Simulation summary

With DD-PBE0 on HSE06 geometries, we obtain for Os on Zr's site in monoclinic ZrO2 in P21/c (charge 0, spin 1, about C1 symmetry, nucleus: Zr with 7 O at 2.06 to 2.33 Å, 3.36 Å from the atom with the most spin) (remark: hardly checked against measurements for such a metal; the isotropic part is numerically unsure by about 3 MHz; the isotropic part lacks core polarization) an isotropic ⁹¹Zr hyperfine coupling a of -8.79 MHz.
Calculations on Zn substituting for one Al atom in the outermost atomic layer of Al-terminated NiAl(100) with BEEF-vdW on rescaled rev-vdW-DF2 geometries (remark: the same calculation in rev-vdW-DF2 missed its lab check on pure metals; the clean slab may be magnetic) yield a substitution energy (Zn taken from solid Zn, Al returned to solid Al) of 0.01 eV.
With PBEsol on HSE06 geometries, we obtain for Hg on Al's site in α-Al2O3 in R-3c (charge 0, spin 1/2, about C1 symmetry, nucleus: O with 3 Al at 1.87 to 2.02 Å and 1 Hg at 2.20 Å, with the most spin) an isotropic ¹⁷O hyperfine coupling a of -41.2 MHz, an axial ¹⁷O hyperfine coupling b (A∥ = a + 2b) of -36.1 MHz, a quadrupole coupling eQVzz/h of ¹⁷O of -3.80 MHz and a net spin on the atom (in its Voronoi cell) of 0.219 electrons.
With RPBE on r2SCAN+rVV10 geometries, we obtain for a shorted capacitor of tetragonal (P4mm) PbZr0.5Ti0.5O3 (001) between VN(001) electrodes (17 cation planes thick, ending in (Zr,Ti)O2, ordered alloy, rock-salt VN strained to fit the film, abrupt single-domain model) (remark: the same calculation in r2SCAN+rVV10 missed its lab check; sensitive to spin; carriers spilled into the film in r2SCAN+rVV10, so barriers and fields reflect a pinned band edge, not the interface; includes any change in the interface's bonding) a change in the electron barrier on polarization switching (pointing away from the electrode minus toward it) of 0.72 eV.
Calculations on an Al atom (bonded to 2 O at 1.88 Å and 4 Mo at 2.66 to 3.09 Å; 2.2 Å into the amorphous Al2O3 from the electrode's outer plane) in a stack of amorphous Al2O3 film between (110)-oriented molybdenum electrodes with r²SCAN (remark: one small model of the interface; the stack has a lower, rebuilt form) yield a Bader charge of Al (ground state) of 1.55 e and a gain of electrons on the atom with a core hole (in the bands within about 1 eV of the Fermi level) of 0.08.
Calculations on an N atom (bonded to 4 Ga at 1.92 to 1.97 Å; 3.2 Å from the defect's centre; 6.1 Å into the GaN from the interface at the N face (000-1) of GaN) at an N vacancy (charge -1; 6.2 Å into the GaN from the interface at the N face (000-1) of GaN) in a stack of pseudomorphic Al0.25Ga0.75N on GaN(0001) with PBEsol ΔSCF on HSE06 geometries (remark: atoms' shifts narrowly missed their lab check; one small model of the interface; the alloy is an ordered stand-in) yield a core-level N 1s binding-energy shift (relative to the same atom without the defect) of -0.56 eV, an initial-state part of the N 1s shift (relative to the same atom without the defect) of -0.43 eV and a final-state (screening) part of the N 1s shift (relative to the same atom without the defect) of -0.13 eV.
Calculations on an O atom (bonded to 3 Ga; 2.48 Å from the defect) at interstitial H (charge -1; as H on metal; nearest metals Ga at 1.6 Å, Ga at 1.9 Å, Ga at 2.6 Å, Ga at 2.9 Å and Ga at 3.0 Å) in amorphous In-Ga oxide (In:Ga = 1:5) with LAK on r2SCAN geometries (remark: such values missed their lab check; a learned potential made the glass; usually not the lowest form at this charge) yield a quadrupole coupling C_Q of ¹⁷O of 5.51 MHz.
Calculations on Rh(C2H4)2Cp adsorbed on Rh(211) precovered with 7.3 CO per nm² (in-plane cell area 1.78 nm²) with optB88-vdW//rev-vdW-DF2 (remark: the same calculation in rev-vdW-DF2 missed its lab check on clean surfaces) yield a formation energy (against Rh(C2H4)2Cp(g)) of -1.48 eV and a change in adsorption energy from the clean surface (positive if weaker) of 1.43 eV.
With HSE06 on r2SCAN geometries, we obtain for a Zn atom (bonded to 4 O; 3.51 Å from the defect) at an O vacancy holding two H (charge 0; as two H on metals; the missing O was bonded to 4 Zn; nearest metals Zn at 1.6 Å, Zn at 2.1 Å, Zn at 2.1 Å, Zn at 2.7 Å and Zn at 3.5 Å) in amorphous Ga-Zn oxide (Ga:Zn = 1:5) (remark: such values missed their lab check; a learned potential made the glass; includes a lasting rearrangement of the glass) a quadrupole coupling C_Q of ⁶⁷Zn of 18.7 MHz.
With r2SCAN+rVV10 + spin-orbit coupling, we obtain for OH2 at an sulfur site in freestanding monolayer 2H-MoS2 (remark: the same atoms are lower as another defect; such values missed their lab check) a transition level above valence band (+2/+1) of 0.13 eV, a transition level below conduction band (+2/+1) of 1.60 eV, a transition level relative to the vacuum level (+2/+1) of -6.00 eV, a transition level above valence band (+1/0) of 0.44 eV, a transition level below conduction band (+1/0) of 1.29 eV and a transition level relative to the vacuum level (+1/0) of -5.69 eV.
Calculations on the aqueous cleavage of the Si-C bond of Si(OH)2F-CH2SiH3 (a cluster model of SiC or SiCO) by F⁻ with NH4⁺ (associative mechanism, 3 additional explicit waters, preformed etchant complex at 1 mol/L) with ωB97M-V/C-PCM//B3LYP-D4 (remark: this method missed its lab check) yield a Gibbs energy barrier at 25 °C (largest rise from the reactants or any minimum reached first) of 144.1 kJ/mol and a log10 of the Eyring rate per bond in s⁻¹ (25 °C, 1 mol/L of preassociated etchant) of -12.5.
Calculations on a defect pair of an O-site vacancy and Ba replacing Hf in m-hafnium oxide (3-fold Hf-coordinated O site, mean distance 2.08 Å, total magnetic moment 0 μB for q = 0 and 1 μB for q = -1) with r²SCAN (remark: such barriers missed their lab check, and real ones can be far lower) yield a classical capture barrier from the configuration-coordinate curves (electron capture at charge 0) of 0.07 eV.
Calculations on substitutional Ir at a site 3.0 Å below the Ru(10-10) surface with rev-vdW-DF2 (remark: this method missed its lab check on pure metals) yield a substitution energy (Ir taken from solid Ir, Ru returned to solid Ru) of -0.13 eV and a segregation energy (from the like site 4.6 Å deep, negative if this site is favored) of 0.11 eV.
With rev-vdW-DF2, we obtain for an ordered monolayer of the thiol C11H22S (R-SH → RS* + ½ H2, R = undec-10-enyl) on pristine Co(0001) (coverage 5.44 molecules nm⁻², 2 per surface cell) a number of gauche bonds in the tails of 0 per cell, a mean number of bonds to the surface of 2.5 per molecule and a mean bond length from the molecule's S to the surface's Co of 2.25 Å.
Calculations on the band of the twist of CH2 bonded to C and N (mixed with the rock of CH3 bonded to C; one mode per cell) at the reacting site after the step N-Hf(NH2)(NEtMe)2* + NH3 → N-Hf(NH2)2(NEtMe)* + HNEtMe (earlier: Hf(NEtMe)4 binds at N-H and loses NEtMe as HNEtMe, then NH3 replaces the grafted group's NEtMe with NH2, releasing HNEtMe) on β-Si3N4(0001) functionalized with NH2 at 6.0/nm² and NH at 6.0/nm² (in-plane cell area of 1.5 nm²) with rev-vdW-DF2 (remark: not checked against measurements; the product may have lower forms) yield an infrared intensity (per cell, field normal to the surface) of 0.0 km/mol.
Calculations on an In atom (bonded to 5 O at 2.09 to 2.21 Å) in amorphous phase of In-Ga-Zn-O with 10:1:1 cation stoichiometry (pristine structure from quench run 7) with HSE06 on r2SCAN geometries (remark: such values missed their lab check, which had only other elements; a learned potential made the glass; the sign means little, as η is near 1) yield a quadrupole coupling C_Q of ¹¹⁵In of 84 MHz.